Simulation summary

gaseous RhCp(C4H6), name: (butadiene)(cyclopentadienyl)rhodium / r²SCAN-D4//ωB97X-D3(BJ) (remark: not checked against measurements; the ion is at best metastable) / adiabatic electron affinity -0.18 eV / anion vertical detachment energy 0.60 eV
bare amorphous InGaZnO4, C atom (bonded to H, C and 2 Co) of intact adsorbed dicobalt hexacarbonyl tert-butylacetylene, coverage 0.86 per nm² / r²SCAN ΔSCF on r²SCAN+rVV10 geometries (remark: its lab check passed, but had no case like this; one small patch, and a learned potential made the glass) / core-level C 1s binding energy (from the vacuum level of the adsorbate-free surface, calibrated to one measured line) 290.00 eV
bare Cu(111), I atom (bonded to 3 Cu of the surface) of reacted SiH2I2 (split into H2ISi (on Cu) and I (on Cu)), coverage 1.14 per nm² / r²SCAN ΔSCF on r²SCAN+rVV10 geometries (remark: its lab check passed, but had no case like this; other products may be lower) / core-level I 3d5/2 binding energy (from the Fermi level, calibrated to one measured line) 619.39 eV
perovskite BaTiO3, (001) film at +2% biaxial strain, space group Amm2 / DD-PBE0 on r²SCAN+rVV10 geometries (remark: not checked against measurements) / computed band gap 3.91 eV
*TiBr4 → *TiBr3 + *Br on Al3Ti(110) (Al-terminated) / harmonic transition-state theory on optB88-vdW//rev-vdW-DF2 (remark: the same calculation in rev-vdW-DF2 missed its lab check on barriers; no saddle was found on the path) / log10 of the reaction probability per collision from the gas (300 °C) 0.0
gas-phase EI fragmentation SiF3(OSiH3) + e⁻ → [SiH3O]⁺ (rearrangement ion) + SiF3 + 2e⁻ / PBE0-D3(BJ)//ωB97X-D3(BJ) (remark: not checked against measurements) / thermochemical threshold energy at 0 K 12.19 eV
bixbyite In2O3, substitutional yttrium impurity at the indium site (Y_In), charge +1, spin 1/2, on the In site with 6 O at a mean 2.19 Å, about C2 symmetry, nucleus: In with 6 O at 2.12 to 2.23 Å, 4.96 Å from the atom with the most spin, mean of 2 alike / r²SCAN on HSE06 geometries (remark: the isotropic part lacks core polarization) / isotropic ¹¹⁵In hyperfine coupling a -19.0 MHz / axial ¹¹⁵In hyperfine coupling b (A∥ = a + 2b) 0.59 MHz
reaction [MoO4]²⁻ + C2H5NO2 ⇌ [MoO3(C2H4NO2)(OH)]²⁻ in aqueous solution, ligand, in any protonation state: glycinate / r²SCAN-D4/SMD//B3LYP-D4 with 12 explicit outer waters (remark: not checked against measurements, and ωB97M-V/SMD's mean absolute error on binding constants is 1.8 log units) / log10 of the equilibrium constant at 25 °C -8.8